DFT results

* tantalum nitride (P-6m2, No. 187), isolated [2-1-10] nanowire with a diameter of 1.56 nm, made, 52 atoms per unit cell, composition Ta26N26: PBEsol on rescaled r2SCAN geometries density of states at the Fermi level 0.314 states/(eV atom)
* reactant complex of the gas-phase reaction Ru(cyclo[CHCHCHCHN])(EtCp) + Si(OH)3(Si(OH)3) → Ru(Si(OH)3)(EtCp) + Si(OH)3(cyclo[NCHCHCHCH]), singlet; second reactant: a molecular model of an oxygen vacancy, which is an Si-Si bond; surface modeled: silica: ωB97X-D3(BJ) entropy at 298 K and 1 bar relative to the separated reactants -193.7 J/(mol K), total Hirshfeld charge on the first reactant's atoms 0.12 e
* reaction Mo(C6H6)2* + O* → Mo(cyclo[CCHCHCHCHCH])(C6H6)* + OH* on Mo(321): r2SCAN+rVV10//rev-vdW-DF2 (remark: the same calculation in rev-vdW-DF2 missed its lab check; an adsorbate's ring lies on the surface, and has nearly left its metal; the barrier may be far too high, as the path may not begin at the reactant's lowest pose) activation barrier from the separately adsorbed reactants 1.55 eV
* SiH3CH3* → SiH2CH3* + H* on the Si-terminated tetragonal MoSi2(112) surface with 6.5 CH3/nm² preadsorbed, lateral cell area: 1.24 nm²: optB88-vdW//rev-vdW-DF2 (remark: the same calculation in rev-vdW-DF2 missed its lab check on clean surfaces' barriers; the layer has a lower arrangement that the search missed; the barrier may be far too high, as the path may not begin at the reactant's lowest pose; the surface itself rearranges; counts from the reactant's rearranged layer; the top may be too high, as its layer is in a higher form than the reactant's; may include a further rebuilding of the surface; the barrier may be far too high, as the top wasn't joined to the reactant; no saddle, as the path falls straight to the products) energy of the proposed path's top relative to the gas-phase reactant 0.42 eV
* fluorine-terminated m-ZrO2(-111) with a F surface density of 18.0 nm⁻², reaction Zr(HCOO)4* → Zr vacancy + Zr(HCOO)4(g) at a top Zr atom (originally bonded to 6 F; already out on the surface, 6.4 Å from its lattice site), restructured surface, 1.33 nm² supercell: rev-vdW-DF2//r2SCAN+rVV10 (remark: not checked against measurements; the last uptake includes an O atom's return to its site; the surface has many rebuilt forms, and lower ones may exist; the surface is metastable, as it has a lower form) desorption energy of the etch product 3.47 eV
* Ge(111) with a single hydrogen atom chemisorbed on each first-layer germanium atom, etch step (*Ge)GeH2Cl + HF(g) → *GeH + GeH2ClF(g) (HF breaking the last Ge-Ge back bond), 1.25 nm² slab model: RPBE//r2SCAN+rVV10 (remark: not checked against measurements) adsorption energy before reaction (negative if bound) -0.10 eV, reaction energy (from the separated reactants to the separated products) -0.20 eV, reaction energy (from the separated reactants to the adsorbed products, before desorption) -0.08 eV, desorption energy of the gaseous product -0.12 eV
* InGaZnO4 in the amorphous phase, hydroxyl's O at interstitial H (charge +1): r2SCAN with a full core hole (remark: such values missed their lab check; a learned potential made the glass; some sites aren't minima in HSE06; some sites include a lasting rearrangement of the glass) shift of the centroid of the O K-edge absorption (relative to the same atom without the defect, mean over the 4 sites where it's bonded to 2 In) 0.96 eV, shift of the centroid of the O K-edge absorption (relative to the same atom without the defect, mean over the 7 sites where it's bonded to 2 In and 1 Ga) 0.94 eV, shift of the centroid of the O K-edge absorption (relative to the same atom without the defect, mean over the 9 sites where it's bonded to 1 In and 1 Ga) 0.97 eV
* AlN (P63mc), cleavage through a sheet of Si on N sites in the (10-10) plane, wurtzite structure, 1.62 Si per nm² or 1 per 4 primitive cells of the plane, neutral cell, cut between atomic planes 1.79 Å apart, with Al and N outermost on both sides: r2SCAN largest atomic magnetic moment (at a rigid opening of 0.25 Å) 0.23 μB, largest atomic magnetic moment (at a rigid opening of 0.45 Å) 0.23 μB, largest atomic magnetic moment (at a rigid opening of 0.65 Å) 0.24 μB, largest atomic magnetic moment (at a rigid opening of 0.9 Å) 0.24 μB, largest atomic magnetic moment (at a rigid opening of 1.4 Å) 0.24 μB, largest atomic magnetic moment (at a rigid opening of 2.2 Å) 0.27 μB
* zirconium (P6_3/mmc, No. 194), vanadium diffusing by the vacancy mechanism, substitutional on the Zr site, paired with V_Zr: r2SCAN magnetic moment of V (at the transition state) 2.68 μB, relaxation volume (at the transition state) -16.0 Å³, shortest V-Zr distance (at the transition state) 2.61 Å
* shorted capacitor with a tetragonal PbTiO3 (001) ferroelectric layer (P4mm) on SrRuO3(001) with SrO termination and under Pd(001), 17 cation planes thick, ending in TiO2, cubic perovskite SrRuO3 and fcc Pd strained to fit the film, abrupt single-domain model, polarized toward the top interface, planes counted from the interface that the polarization points away from: r2SCAN+rVV10 (remark: not checked against measurements) density of states at the Fermi level in cation plane 1 0.010 per eV per cation, density of states at the Fermi level in cation plane 2 0.0018 per eV per cation, density of states at the Fermi level in cation plane 3 0.00026 per eV per cation, density of states at the Fermi level in cation plane 4 6e-05 per eV per cation, density of states at the Fermi level in cation plane 5 1.3e-05 per eV per cation, density of states at the Fermi level in cation plane 6 2e-06 per eV per cation
* Bi3SbTe6 (R-3m, No. 166), interstitial Si atom, alloy with ordered site occupancies: DD-RSH-CAM + a hydrogenic model with r2SCAN's band mass (remark: a lower state may be missing; spin-orbit coupling matters here, and is left out; this method missed its lab check) transition level above valence band (+2/+1) 0.56 eV, transition level below conduction band (+2/+1) 0.00 eV, transition level above valence band (+1/0) 0.56 eV, transition level below conduction band (+1/0) 0.00 eV
* α-cristobalite SiO2(101) with 4.9 single silanols per nm², loss peak (mostly the umbrella of CH3 bonded to Si) in the infrared difference spectrum (after less before, reacting groups only, field normal to the surface, 20 cm-1 line width) of the step O-SiMe3* + ZrCp(NMe2)3 → O-Zr(C5H5)(NMe2)2* + SiMe3(NMe2) (earlier: SiMe3(NMe2) binds at O-H and loses NMe2 as HNMe2), 1.6 nm² cell: r2SCAN+rVV10 (remark: such values missed their lab check in r2SCAN+rVV10; the product may have lower forms) harmonic wavenumber 1274 cm-1
* dinickel silicide (Pnma, No. 62), Ga diffusing by the vacancy mechanism, at a Ni lattice site with a paired Ni vacancy, cell axes ordered b < a < c: RPBE on r2SCAN geometries (remark: not checked against measurements) solute-vacancy binding energy (positive if they attract) 0.22 eV
* 4H-silicon carbide (P6_3mc, No. 186), interstitial F atom complexed with a Ga dopant on a Si site, 4H polytype, charge -1, spin 1/2, on the hexagonal site of Si, about C1 symmetry, nucleus: C with 4 Si at 1.87 to 1.89 Å, 2.82 Å from the atom with the most spin: r2SCAN on HSE06 geometries (remark: this charge is never the stable one; in a test radical the isotropic part was over 25% off the all-electron value) isotropic ¹³C hyperfine coupling a 27.0 MHz, axial ¹³C hyperfine coupling b (A∥ = a + 2b) 6.28 MHz
* clean InAs(001)-β2(2×4), reaction Al(CH3)3(g) → Al(CH3)2* + CH3* (dissociative adsorption) at the two atoms of one dimer (bare As and bare As), top-layer dimer, 2.96 nm² cell: HSE06-D3(BJ)//r2SCAN+rVV10 (remark: r2SCAN+rVV10 missed its lab check on barriers) activation barrier (from the adsorbed state) 1.50 eV, transition-state energy (relative to the separated reactants) 0.34 eV, reverse barrier 0.63 eV, overall barrier (largest rise from any state to a later one) 1.50 eV
* the aqueous conversion of [Si(C9H6NO)(OH)4]⁻ (trigonal bipyramidal, singlet, ligand bound by 1 phenolic O) to [Si(C9H6NO)(OH)4]⁻ (octahedral, singlet, ligand bound by 1 phenolic O and 1 ring N), ligand, in any protonation state: 8-hydroxyquinolinate: ωB97M-V/SMD//B3LYP-D4 with no outer waters (remark: not checked against measurements) standard Gibbs energy change at 25 °C 5.2 kJ/mol